Crystal	Symmetry	System	Functional	Calculated bandgap [eV]
1T-SiTe2	-	-1.5% strain applied along the [11-20] axis	HSE06+D3(BJ)	0.0
CrNiSi	Pnma	spins up-down-up-down	DFT-HSE06	0.0
Sc2W2BC2	P1, triclinic	+0.8% (001) biaxial strain	DFT-PBEsol	0.0
ZnN6	C2, monoclinic	(010)-plane biaxial strain: +2.4%, cell clamped out of plane	DFT-PBEsol	3.4
FeRh2Zn	P4/mmm, tetragonal	-	r²SCAN+rVV10	0.0
BeAs2	C2/c, monoclinic	P = 12 GPa	revTPSS	0.3
PtFeCo6	Cmmm, orthorhombic	-	PBEsol+DMFT	0.0
SrPdP	P63/mmc, hexagonal	-	DFT-HSE06	0.0